Simulation summary

Within HSE, N_O point defect in a-Al₂O₃ sandwiched by W(110) contacts (1.4 Å from the outermost atomic plane of the electrode at interface 1, coordinated by 1 Al and 3 W, 8.8×10¹³ cm⁻²) (remark: one site in one model; only its sign was checked against measurements) is found to have a ΔΦ_e, positive for increasing effective work function of 0.08 eV. Within GGA-PBEsol, substitutional F on the N site in the TiN(001)/m-HfO₂(010)/TiN(001) MIM stack, O-rich by 3.7 per nm² (electrode surface layer at interface 1, local coordination 5×Ti, areal concentration 9.4×10¹³ cm⁻²) (remark: one site in one model; only its sign was checked against measurements) is found to have a ΔΦ_e, positive for increasing effective work function of 0.00 eV. Ru-site Al in the Ru(0001)/a-SiO₂/Ru(0001) junction enriched in O by 1.1 atoms/nm² (outermost electrode layer at interface 1, site coordinated by 1 O + 9 Ru, 10.5×10¹³ cm⁻²) was studied in r²SCAN (remark: one site in one model; only its sign was checked against measurements), where its ΔΦ_e, positive for increasing effective work function equals -0.07 eV. Within r²SCAN, a Ti vacancy in a stack of monoclinic ZrO2(010) between TiN(001) electrodes (outermost electrode layer at interface 1, site coordinated by 5 N + 1 O, 9.2×10¹³ cm⁻²) (remark: one site in one model; includes a wider rearrangement of the stack; another form of the defect shifts it differently; only its sign was checked against measurements) is found to have a ΔΦ_e, positive for increasing effective work function of 0.04 eV. interstitial O in a stack of monoclinic HfO2(010) between Mo(110) electrodes with 5.6 more O per nm² (d = 1.3 Å from the electrode's outermost plane, interface 1, 9.4×10¹³ cm^-2) was studied in r²SCAN (remark: one site in one model; only its sign was checked against measurements), where its ΔΦ_e, positive for increasing effective work function equals 0.05 eV. Within r²SCAN, substitutional Cl at the O site in an amorphous Al₂O₃ stack between TaN(001) electrodes with 4.8 extra O/nm² (2.0 Å from the outermost atomic plane of the electrode at interface 1, coordinated by 2 Al and 1 Ta, 8.0×10¹³ cm⁻²) (remark: one site in one model; only its sign was checked against measurements) is found to have a ΔΦ_e, positive for increasing effective work function of -0.15 eV. Within LAK, interstitial F in a stack of orthorhombic Hf0.5Zr0.5O2 between TiN(111) electrodes with 5.6 more O per nm² (embedded 1.6 Å in the electrode at interface 1, 6.3×10¹³ cm⁻²) (remark: one site in one model; the defect moves or rebonds away from this site; the oxide holds a little charge at the Fermi level; only its sign was checked against measurements) is found to have a ΔΦ_e, positive for increasing effective work function of 0.10 eV. Within GGA-PBEsol, nitrogen substituted for oxygen in a stack of orthorhombic Hf₀.₅Zr₀.₅O₂ sandwiched between tungsten (001) electrodes (1.8 Å from the outermost atomic plane of the electrode at interface 2, coordinated by 1 W and 2 Zr, 7.5×10¹³ cm⁻²) (remark: one site in one model; the oxide holds a little charge at the Fermi level; only its sign was checked against measurements) is found to have a ΔΦ_e, positive for increasing effective work function of -0.04 eV. Si on Hf's site in a stack of monoclinic HfO2(001) between Ti3AlC(001) electrodes (2.9 Å from the electrode's outer plane at interface 1, at a site bonded to 6 O, 7.5×10¹³ per cm²) was studied in GGA-PBEsol (remark: one site in one model; another form of the defect shifts it differently; the oxide holds a little charge at the Fermi level; only its sign was checked against measurements), where its ΔΦ_e, positive for increasing effective work function equals 0.02 eV. interstitial F in a stack of amorphous SiO2 between TiN(001) electrodes with 1.7 more O per nm² (2.0 Å from the electrode's outer plane at interface 1, 8.6×10¹³ per cm²) was studied in LAK (remark: one site in one model; only its sign was checked against measurements), where its ΔΦ_e, positive for increasing effective work function equals 0.28 eV. Within LAK, substitutional N at the O site in an amorphous SiO₂ stack between TaN(001) electrodes with 4.0 extra O/nm² (2.3 Å from the outermost atomic plane of the electrode at interface 1, coordinated by 1 Si and 1 Ta, 8.0×10¹³ cm⁻²) (remark: one site in one model; only its sign was checked against measurements) is found to have a ΔΦ_e, positive for increasing effective work function of -0.02 eV. Within LAK, interstitial-type C defect in an electrode/dielectric/electrode stack of Mo(110) and amorphous Al₂O₃ (d = 1.3 Å from the electrode's outermost plane, interface 1, 8.9×10¹³ cm^-2) (remark: one site in one model; includes a wider rearrangement of the stack; another form of the defect shifts it differently; only its sign was checked against measurements) is found to have a ΔΦ_e, positive for increasing effective work function of -0.25 eV.